First-principles data

ZnO (#216), (110) surface, 8.2 Å thick layer / PBE+D4 / electron affinity 4.74 eV; vs observed: ZnO (P63mc): electron affinity = 4.2 eV (approximate value)
SnSiGe2 (I-42d), (110) surface, 8.3 Å film, hydrogen-capped / LDA / electron affinity 3.68 eV
Y2Pt2BiSb (#160), (11-20) surface, 4.7 Å thick layer / GGA-PBE / electron affinity 3.38 eV
CaAlAs (#156), (11-20) surface, 9.9 Å thick layer / LDA / electron affinity 3.30 eV
ZrSSe (C2/m), sheet, 2 layers / LDA / electron affinity 5.50 eV
GaAl2P2As (Imm2), (010) surface, 11.7 Å film / HSE06@PBE / electron affinity 4.06 eV
thortveitite-type In2Si2O7, (110) surface, 10.5 Å thick layer / GGA-PBE / electron affinity 5.09 eV
t-LaNbO4, (001) surface, 5.9 Å thick layer / GGA-PBE / electron affinity 2.62 eV
ordered Cd0.25Zn0.75O (#8), (010) surface, 5.0 Å thick layer / GGA-PBE / electron affinity 4.58 eV
β-SiC, (110) surface, 6.2 Å layer with hydrogen surface passivation / HSE06@PBE / electron affinity 2.31 eV
ordered In0.5Ga0.5P (#31), (110) surface, 10.7 Å thick layer / r²SCAN / electron affinity 3.22 eV
alpha-quartz GeO2 (P3221), (0001) surface, 7.7 Å film / GGA-PBE / electron affinity 5.67 eV
Sb2S3 (#62), 2D slab, 2 monolayers / PBE+D3(BJ) / electron affinity 4.13 eV
ordered Mg0.5Zn0.5Se, (11-20) slab, film thickness ~8 Å / revPBE / electron affinity 3.39 eV
SnSi2Ge3 (#119), (100) surface, 8.1 Å layer with hydrogen surface passivation / RPBE / electron affinity 3.25 eV
BaCO3 (#62), (001) surface, 8.9 Å thick layer / PBE+D3 / electron affinity 0.45 eV